Calculated properties

The initial uptake of SnCl4 with no inhibitor on H-Si(100) (2×1, singly terminated dimer atoms) relative to a-SiO2 at a surface OH coverage of 4.1 nm⁻² (10 Pa precursor partial pressure) was studied in transition-state theory on HSE06-D3(BJ)//r2SCAN+rVV10 (no better than guessing on published processes) (remark: r2SCAN+rVV10 missed its lab check on sticking probabilities; first steps on ideal surfaces, not a film's selectivity; one patch of a glass that a learned potential made; the slab has a lower form; this approach missed its lab check on selectivity; uptake on H-terminated Si is rough; uptake on SiO2 may be too low), where its log10 of the uptake rate on H-terminated Si normalized to that on SiO2 at 250 °C equals -5.4, its log10 of the uptake rate on H-terminated Si normalized to that on SiO2 at 400 °C equals -3.9 and its log10 of the uptake rate on H-terminated Si normalized to that on SiO2 at 550 °C equals -3.0.